Simulation summary

compound & symmetry & system & functional & remark & surface energy [J/m²] \\
\hline
Hf$_{2}$Mn$_{3}$Ge(10$\bar{1}$0) surface & #194 & 12.8 Å thick layer & HSE & doubtful: it includes the strain energy of another functional's geometry & 1.91 \\